Calculated properties

KSrBiBr6 (space group P312, no. 149)
functional: GGA-PBEsol
formation energy: -1.6 eV per atom